Simulation summary

clean TiSi2(001) with the C54 structure, reaction [C4H10O3P]* + Ru(tmm)(CO)3 → [C4H10O3P]Ru(tmm)(CO)2* + CO (Ru(tmm)(CO)3 = tricarbonyl(trimethylenemethane)ruthenium) at a full inhibitor layer of butylphosphonic acid (bound by BuPO3H2 → PC4H10O3* + H*; 3.8 per nm²), less one molecule per cell,, 1.57 nm² cell; r2SCAN+rVV10 (remark: an unconfirmed saddle; the slab has a lower form); Ru–O distance of the forming or breaking bond in the activated complex: 2.72 Å; Ru–C distance of the forming or breaking bond in the activated complex: 2.84 Å
clean monoclinic HfO2(-111) slab, C atom (in C4F5; bonded to 2 C and F) of reacted hexafluorobutadiene (split into C4F5 (on Hf and O) and F (on Hf)), coverage 0.76 per nm²; HSE06 ΔSCF on r2SCAN+rVV10 geometries (remark: its lab check passed, but had no case like this; other products may be lower; less sure, as electrons probably drifted into a level that the hole pulls down); EB(C 1s) (adsorbate-free surface E_vac = 0, calibrated to one experimental line): 293.50 eV